[PBE0-D3(BJ)//ωB97X-D3(BJ)] e + BH3(CO) → CO + BH3+ + 2e (dissociative ionization, gas phase) (remark: not checked against measurements): thermodynamic threshold (T = 0 K) = 13.17 eV